Calculated properties

At the PET-OMat-S (machine-learned potential) level, Fe5PtPdNi3 [P4mm] shows a ΔH_f of -0.07 eV/atom.